Computed values

According to r2SCAN+rVV10, LiReBr6 in C2/m, monoclinic has a magnetic moment at the Re site of 1.41 μB.

At the DFT-r2SCAN level, HfMoCo4 in F-43m shows a reflectance at 450 nm of 59 %, a reflectance at 550 nm of 58 %, a reflectance at 633 nm of 61 % and a reflectance at 650 nm of 61 %.